ZnTiNb$_2$O$_8$ (C2/c), (110) surface plane | r2SCAN meta-GGA | surface energy 1.0 J/m²
Mg$_8$Ga$_{16}$Si$_8$SbAs$_{31}$ (Cm), (221) surface plane | r2SCAN meta-GGA | surface energy 0.7 J/m²
Sc$_2$RuRh (Fm-3m), (331) surface plane | r2SCAN meta-GGA | surface energy 2.2 J/m²
TaWB$_2$ (Amm2), (111) surface plane | r2SCAN meta-GGA | surface energy 2.8 J/m²
AgZn2AlSe4 (I-42m), (110) surface | r2SCAN meta-GGA | surface energy 0.4 J/m²
Sr$_3$PbNiO$_6$ (R-3c), (11-20) surface plane | r2SCAN meta-GGA | surface energy 1.0 J/m²
Ag$_2$HgSiTe$_2$Se$_2$ (C2), (110) surface plane | r2SCAN+rVV10 | surface energy 0.4 J/m²
CaYMg$_6$ (P4/mmm), (112) surface plane | r2SCAN meta-GGA | surface energy 0.8 J/m²
PN$_9$S (P2$_1$/c), (011) surface plane | r2SCAN+rVV10 | surface energy 0.1 J/m²
BaMn$_2$Fe$_4$O$_{11}$ (P6$_3$/mmc), (11-20) surface plane | r2SCAN+U | surface energy 1.4 J/m²
Tl$_4$PbTe$_3$ (I4/mcm), (110) surface plane | r2SCAN+rVV10 | surface energy 0.3 J/m²
LaNiGa$_2$ (Cmmm), (001) surface plane, non-spin-polarized | r2SCAN meta-GGA | surface energy 1.2 J/m²
Co$_3$GaPb$_2$ (P6/mmm), (10-11) surface plane | r2SCAN meta-GGA | surface energy 0.6 J/m²
TlBC$_4$N$_4$ (I4$_1$/a), (103) surface plane | r2SCAN+rVV10 | surface energy 0.2 J/m²
Pb$_{18}$PdTiO$_{22}$ (I4), (001) surface plane | r2SCAN+rVV10 | surface energy 0.2 J/m²
ErRhP (I4$_1$md), (110) surface plane | r2SCAN meta-GGA | surface energy 1.4 J/m²
Pd$_{20}$Te$_7$ (R-3), (02-21) surface plane | r2SCAN meta-GGA | surface energy 0.9 J/m²
Sc$_2$AgZn$_{16}$ (R3m), (11-20) surface plane | r2SCAN meta-GGA | surface energy 1.2 J/m²
Pd$_2$Ge (I4/mmm), (101) surface plane | r2SCAN meta-GGA | surface energy 1.0 J/m²
Ag$_2$InGaTe$_4$ (I-4), (110) surface plane | r2SCAN+rVV10 | surface energy 0.4 J/m²
Heusler Ni2MnSn (Fm-3m), (221) surface | r2SCAN meta-GGA | surface energy 1.5 J/m²
Ni$_5$S$_8$ (F-43m), (100) surface plane, non-spin-polarized | DFT (PBEsol) | surface energy 0.5 J/m²
TlAuBr$_4$ (C2/c), (101) surface plane | r2SCAN+rVV10 | surface energy 0.2 J/m²
La$_3$NS$_3$ (Pnma), (102) surface plane | r2SCAN+D4 | surface energy 0.7 J/m²
LaSbO$_4$ (P2$_1$/c), (210) surface plane | r2SCAN+rVV10 | surface energy 1.4 J/m²
Be2Ge2As3P (C2), (20-1) surface | r2SCAN meta-GGA | surface energy 1.0 J/m²
Gd$_3$ScO$_6$ (Ia-3), (110) surface plane | r2SCAN meta-GGA | surface energy 1.2 J/m²
Ba2Si (Pnma), (100) surface | r2SCAN meta-GGA | surface energy 0.5 J/m²
ZrAu$_3$ (Pmmn), (021) surface plane | DFT (PBEsol) | surface energy 1.3 J/m²
BaAg$_2$MnV$_2$O$_8$ (P-3), (0001) surface plane | r2SCAN+U (remark: may be polar) | surface energy 1.5 J/m²
CaTa$_2$O$_6$ (Pm-3), (110) surface plane | r2SCAN meta-GGA | surface energy 1.3 J/m²
Hg$_2$CdSeS$_2$ (Cmc2$_1$), (010) surface plane | r2SCAN meta-GGA (remark: perhaps lowered by a distortion) | surface energy 0.2 J/m²